Calculated properties

r²SCAN predicts that the (02-21) surface of Pb3SnO8 in P3221 (remark: perhaps lowered by a distortion) has a surface formation energy of 0.39 J m⁻².
r2SCAN+D4 gives the (0001) surface of Sb10Te3 in R-3m a surface formation energy of 0.18 J m⁻².